Tl3InS4 in I422 was studied in optB86b-vdW, where its enthalpy of formation equals -0.28 eV/atom. alpha-TiCl3 in R-3 was studied in SevenNet-l3i5 (machine-learned potential) (remark: doubtful: it includes the strain energy of another functional's geometry), where its enthalpy of formation equals -1.62 eV/atom. Experimentally, it has a formation enthalpy of -1.851 eV/atom (D0_5, 298 K). Within MACE-MPA-0 (machine-learned potential), RuTiBa$_{2}$O$_{6}$ in P4/mmm is found to have an enthalpy of formation of -2.56 eV/atom. Sn$_{4}$C$_{3}$Ge in R3m was studied in PBE, where its enthalpy of formation equals 0.76 eV/atom. GeSiN$_{2}$O in P2$_{1}$ was studied in SevenNet-l3i5 (machine-learned potential), where its enthalpy of formation equals -1.11 eV/atom. CoIrSi$_{2}$ in P2$_{1}$ was studied in r2SCAN, where its enthalpy of formation equals -0.51 eV/atom. A sheet of GeSb2Se4 in R3m (1 layer) was studied in r2SCAN+rVV10 (remark: doubtful: it includes the strain energy of another functional's geometry), where its enthalpy of formation equals -0.19 eV/atom. Ni2GeSi in Pmc21 was studied in r2SCAN+rVV10 (remark: doubtful: it includes the strain energy of another functional's geometry), where its enthalpy of formation equals -0.36 eV/atom. Within revPBE, Zn6SeSTe4 in C2 (remark: doubtful: it includes the strain energy of another functional's geometry) is found to have an enthalpy of formation of -0.52 eV/atom. Within MACE-MPA-0 (machine-learned potential), NiPdCoFe$_{3}$ in Amm2 is found to have an enthalpy of formation of 0.00 eV/atom. Within PBE, ScGaO3 in R32 is found to have an enthalpy of formation of -2.63 eV/atom. Zn$_{2}$CdMgS$_{4}$ in Cm was studied in PET-OMat-S (machine-learned potential), where its enthalpy of formation equals -0.91 eV/atom.